Calculated properties

Q: What does LAK on r2SCAN geometries give for an In atom (neighbours O at 2.07, 2.08, 2.11, 2.12 and 2.26 Å; nearest metal Ga at 3.02 Å; 2.19 Å from the defect) at an O vacancy (charge +2; the missing O was bonded to 2 In and 1 Ga; nearest metals Ga at 2.1 Å, In at 2.2 Å, In at 2.4 Å, Ga at 2.9 Å and Ga at 3.4 Å) in a-InGaO (In:Ga = 1:2) (remark: such values missed their lab check, which had only other elements; a learned potential made the glass)?
A: The C_Q (e²qQ/h) of ¹¹⁵In is -222 MHz and the asymmetry parameter of the nuclear quadrupole interaction is 0.46.